Computed values

Crystal & Symmetry & Case & Theory & Remark & Surface energy γ [J/m2] \\
\hline
In$_{2}$AlP$_{2}$As(11$\bar{2}$0) surface & #156 & 8.3 Å film & PBEsol+D3 & doubtful: it includes the strain energy of another functional's geometry & 0.9 \\